## Ge-doped GaN (P63mc, 1.39% of Ga sites substituted, 6.1×10²⁰ cm⁻³), neutral dopants on a regular lattice, r2SCAN cell of the dopant-free crystal, SOC off
r2SCAN results
remark: the same calculation in HSE06 missed its lab check
calculated change in the band gap (undoped host with as many electrons in jellium): -0.012 eV
rise of the absorption edge (undoped host with as many electrons in jellium): 1.079 eV
optical effective mass (undoped host with as many electrons in jellium): 0.370 m_e
unscreened plasma energy (undoped host with as many electrons in jellium): 1.51 eV

## InGaZnO4:Nb (R3m) at a doping concentration of 7.7×10²⁰ cm⁻³ (6.25% of Ga replaced), crystalline, separate Ga and Zn layers, periodic dopants (q = 0, site sym. m), undoped r2SCAN cell, w/o SOC
r2SCAN results
remark: the same calculation in HSE06 missed its lab check; another form is close in energy, and other methods may prefer it
calculated change in the band gap (undoped host with as many electrons in jellium): -0.001 eV
rise of the absorption edge (undoped host with as many electrons in jellium): 1.007 eV
optical effective mass (undoped host with as many electrons in jellium): 0.390 m_e
unscreened plasma energy (undoped host with as many electrons in jellium): 1.65 eV

## 2H-WS2 (P63/mmc) with V on 12.5% of the W sites (2.3×10²¹ cm⁻³), bulk layered crystal, periodic array of neutral dopants, at the undoped r2SCAN+rVV10 lattice, no spin-orbit coupling
HSE06 on r2SCAN+rVV10 geometries results
remark: this method missed its lab check
calculated change in the band gap (undoped host with as many holes in jellium): -0.065 eV
optical effective mass (undoped host with as many holes in jellium): 0.759 m_e
unscreened plasma energy (undoped host with as many holes in jellium): 2.04 eV

## Zn-doped InAs (F-43m, 5.6×10²⁰ cm⁻³, 3.12% of In sites substituted), regular array of uncharged dopant atoms, r2SCAN+rVV10-optimized cell of the undoped host, spin-orbit effects omitted
r2SCAN results
remark: the same calculation in HSE06 missed its lab check
calculated change in the band gap (undoped host with as many holes in jellium): 0.010 eV
rise of the absorption edge (undoped host with as many holes in jellium): 0.405 eV
optical effective mass (undoped host with as many holes in jellium): 0.476 m_e
unscreened plasma energy (undoped host with as many holes in jellium): 1.27 eV

## heavily doped Ge (Fd-3m) with Sb substituting for 1.85% of the host atoms (8.1×10²⁰ cm⁻³), periodic neutral impurities, r2SCAN lattice of the undoped host, spin-orbit coupling neglected, conduction band minimum taken at the L point
TASK on r2SCAN geometries results
remark: the same calculation in HSE06 missed its lab check; the band edge that is followed isn't the host's outermost in this method
calculated change in the band gap (undoped host with as many electrons in jellium): -0.014 eV

## SnO2 (P42/mnm) with Cl on 1.04% of the O sites (5.7×10²⁰ cm⁻³), periodic array of neutral dopants, at the undoped r2SCAN lattice, site symmetry mm2, no spin-orbit coupling
TASK on r2SCAN geometries results
remark: the same calculation in HSE06 missed its lab check; another form is close in energy, and other methods may prefer it
calculated change in the band gap (undoped host with as many electrons in jellium): -0.010 eV
rise of the absorption edge (undoped host with as many electrons in jellium): 0.949 eV
optical effective mass (undoped host with as many electrons in jellium): 0.357 m_e
unscreened plasma energy (undoped host with as many electrons in jellium): 1.49 eV

## Sn-substituted In2O3 (Ia-3, 3.12% of In atoms replaced, dopant density 9.5×10²⁰ cm⁻³), r2SCAN cell dimensions of the dopant-free crystal, periodic neutral dopants on 6-coordinate sites with O ligands, local point group -3, spin-orbit effects excluded
TASK on r2SCAN geometries results
remark: the same calculation in HSE06 missed its lab check; another form is close in energy, and other methods may prefer it
calculated change in the band gap (undoped host with as many electrons in jellium): -0.053 eV
rise of the absorption edge (undoped host with as many electrons in jellium): 1.084 eV
optical effective mass (undoped host with as many electrons in jellium): 0.395 m_e
unscreened plasma energy (undoped host with as many electrons in jellium): 1.83 eV

## ZnO:Sc (P63mc, [Sc] = 2.6×10²¹ cm⁻³, 6.25% of Zn sites), neutral dopants on a regular lattice, r2SCAN cell of the dopant-free crystal, SOC off
r2SCAN results
remark: the same calculation in HSE06 missed its lab check
calculated change in the band gap (undoped host with as many electrons in jellium): -0.057 eV
rise of the absorption edge (undoped host with as many electrons in jellium): 1.958 eV
optical effective mass (undoped host with as many electrons in jellium): 0.583 m_e
unscreened plasma energy (undoped host with as many electrons in jellium): 2.50 eV

## SiGe (F-43m) at 6.25% Ga occupancy of the Si site (1.5×10²¹ Ga atoms per cm³), ordered alloy, neutral dopants in a periodic supercell, undoped r2SCAN lattice parameters, without SOC
TASK on r2SCAN geometries results
remark: the same calculation in HSE06 missed its lab check
calculated change in the band gap (undoped host with as many holes in jellium): 0.035 eV
optical effective mass (undoped host with as many holes in jellium): 0.322 m_e
unscreened plasma energy (undoped host with as many holes in jellium): 2.50 eV

## ZnO:In (P63mc, [In] = 2.6×10²¹ cm⁻³, 6.25% of Zn sites), neutral dopants on a regular lattice, r2SCAN cell of the dopant-free crystal, SOC off
TASK on r2SCAN geometries results
remark: the same calculation in HSE06 missed its lab check
calculated change in the band gap (undoped host with as many electrons in jellium): -0.145 eV
rise of the absorption edge (undoped host with as many electrons in jellium): 1.833 eV
optical effective mass (undoped host with as many electrons in jellium): 0.556 m_e
unscreened plasma energy (undoped host with as many electrons in jellium): 2.56 eV

## C-doped InAs (F-43m, 5.6×10²⁰ cm⁻³, 3.12% of As sites substituted), regular array of uncharged dopant atoms, r2SCAN+rVV10-optimized cell of the undoped host, spin-orbit effects omitted
HSE06 on r2SCAN geometries results
remark: this method missed its lab check
calculated change in the band gap (undoped host with as many holes in jellium): -0.008 eV
rise of the absorption edge (undoped host with as many holes in jellium): 0.382 eV
optical effective mass (undoped host with as many holes in jellium): 0.449 m_e
unscreened plasma energy (undoped host with as many holes in jellium): 1.31 eV

## hexagonal SiC (4H, P6₃mc) containing 7.6×10²⁰ B atoms/cm³ in place of 1.56% of the Si atoms, periodically repeated neutral dopants, h site coordinated by 4 C, r2SCAN lattice constants of the pristine host, site symmetry 3m, no SOC
LAK on r2SCAN geometries results
remark: the same calculation in HSE06 missed its lab check; another form is close in energy, and other methods may prefer it
calculated change in the band gap (undoped host with as many holes in jellium): 0.020 eV
optical effective mass (undoped host with as many holes in jellium): 1.09 m_e
unscreened plasma energy (undoped host with as many holes in jellium): 0.977 eV

## arsenic-doped 3C-SiC (F-43m) with [As_C] = 7.6×10²⁰ cm⁻³ (1.56% of that sublattice), neutral dopants on a regular lattice, r2SCAN cell of the dopant-free crystal, SOC off
HSE06 on r2SCAN geometries results
remark: this method missed its lab check
calculated change in the band gap (undoped host with as many electrons in jellium): -0.034 eV
optical effective mass (undoped host with as many electrons in jellium): 0.332 m_e
unscreened plasma energy (undoped host with as many electrons in jellium): 1.77 eV

## GaN (P63mc) with Zn on 1.39% of the Ga sites (6.1×10²⁰ cm⁻³), periodic array of neutral dopants, at the undoped r2SCAN lattice, no spin-orbit coupling
TASK on r2SCAN geometries results
remark: the same calculation in HSE06 missed its lab check
calculated change in the band gap (undoped host with as many holes in jellium): 0.018 eV
rise of the absorption edge (undoped host with as many holes in jellium): 0.193 eV
optical effective mass (undoped host with as many holes in jellium): 1.43 m_e
unscreened plasma energy (undoped host with as many holes in jellium): 0.767 eV

## MoTe2 (2H polytype, P63/mmc) containing 4.1×10²⁰ Ta atoms per cm³ on 3.12% of its Mo lattice sites, bulk layered host at its undoped r2SCAN+rVV10 lattice constants, regularly spaced neutral dopants, without spin-orbit effects
r2SCAN on r2SCAN+rVV10 geometries results
remark: the same calculation in HSE06 missed its lab check
calculated change in the band gap (undoped host with as many holes in jellium): 0.004 eV

## 1.5×10²¹ cm⁻³ Ga-doped Si3Ge (P-4m2 host, Si-site dopant fraction 4.17%), ordered alloy, periodic array of neutral dopants, site beside 2 Si and 2 Ge, at the undoped r2SCAN lattice, site symmetry mm2, no spin-orbit coupling
LAK on r2SCAN geometries results
remark: the same calculation in HSE06 missed its lab check; another form is close in energy, and other methods may prefer it
calculated change in the band gap (undoped host with as many holes in jellium): 0.030 eV
optical effective mass (undoped host with as many holes in jellium): 0.391 m_e
unscreened plasma energy (undoped host with as many holes in jellium): 2.31 eV

## B-doped SiGe (F-43m, 8.7×10²⁰ cm⁻³, 3.7% of Ge sites substituted), ordered alloy, neutral dopants in a periodic supercell, undoped r2SCAN lattice parameters, without SOC
LAK on r2SCAN geometries results
remark: the same calculation in HSE06 missed its lab check
calculated change in the band gap (undoped host with as many holes in jellium): 0.018 eV
optical effective mass (undoped host with as many holes in jellium): 0.343 m_e
unscreened plasma energy (undoped host with as many holes in jellium): 1.87 eV

## InAs (F-43m) with Cd on 1.56% of the In sites (2.8×10²⁰ cm⁻³), periodic array of neutral dopants, at the undoped r2SCAN+rVV10 lattice, no spin-orbit coupling
LAK on r2SCAN geometries results
remark: the same calculation in HSE06 missed its lab check
calculated change in the band gap (undoped host with as many holes in jellium): 0.002 eV
rise of the absorption edge (undoped host with as many holes in jellium): 0.242 eV
optical effective mass (undoped host with as many holes in jellium): 0.484 m_e
unscreened plasma energy (undoped host with as many holes in jellium): 0.890 eV

## SiGe (F-43m) with Bi on 3.7% of the Si sites (8.7×10²⁰ cm⁻³), ordered alloy, periodic array of neutral dopants, at the undoped r2SCAN lattice, no spin-orbit coupling
r2SCAN results
remark: the same calculation in HSE06 missed its lab check
calculated change in the band gap (undoped host with as many electrons in jellium): -0.010 eV
optical effective mass (undoped host with as many electrons in jellium): 0.376 m_e
unscreened plasma energy (undoped host with as many electrons in jellium): 1.78 eV

## 3C-SiC (space group F-43m) doped with 1.8×10²¹ cm⁻³ B occupying 3.7% of the Si sites, neutral dopants on a regular lattice, r2SCAN cell of the dopant-free crystal, SOC off
HSE06 on r2SCAN geometries results
remark: this method missed its lab check
calculated change in the band gap (undoped host with as many holes in jellium): -0.016 eV
optical effective mass (undoped host with as many holes in jellium): 0.676 m_e
unscreened plasma energy (undoped host with as many holes in jellium): 1.91 eV

## Al-substituted Ge (Fd-3m, dopant site fraction 3.12%, dopant density 1.4×10²¹ cm⁻³), periodic neutral impurities, r2SCAN lattice of the undoped host, spin-orbit coupling neglected, conduction band minimum taken at the L point
HSE06 on r2SCAN geometries results
remark: this method missed its lab check; the band edge that is followed isn't the host's outermost in this method
calculated change in the band gap (undoped host with as many holes in jellium): -0.017 eV

## InP (F-43m) with Be on 1.56% of the In sites (3.1×10²⁰ cm⁻³), periodic array of neutral dopants, at the undoped r2SCAN+rVV10 lattice, no spin-orbit coupling
TASK on r2SCAN geometries results
remark: the same calculation in HSE06 missed its lab check
calculated change in the band gap (undoped host with as many holes in jellium): 0.007 eV
rise of the absorption edge (undoped host with as many holes in jellium): 0.220 eV
optical effective mass (undoped host with as many holes in jellium): 0.488 m_e
unscreened plasma energy (undoped host with as many holes in jellium): 0.931 eV

## 2H-WS2 (P63/mmc) containing 2.3×10²¹ cm⁻³ substitutional P_S defects (6.25% of S sites), bulk layered host at its undoped r2SCAN+rVV10 lattice constants, regularly spaced neutral dopants, without spin-orbit effects
r2SCAN on r2SCAN+rVV10 geometries results
remark: the same calculation in HSE06 missed its lab check
calculated change in the band gap (undoped host with as many holes in jellium): 0.021 eV
optical effective mass (undoped host with as many holes in jellium): 0.862 m_e
unscreened plasma energy (undoped host with as many holes in jellium): 1.92 eV

## heavily doped Ge (Fd-3m) with Tl substituting for 0.781% of the host atoms (3.4×10²⁰ cm⁻³), periodic neutral impurities, r2SCAN lattice of the undoped host, spin-orbit coupling neglected, conduction band minimum taken at the L point
TASK on r2SCAN geometries results
remark: the same calculation in HSE06 missed its lab check; the band edge that is followed isn't the host's outermost in this method
calculated change in the band gap (undoped host with as many holes in jellium): 0.004 eV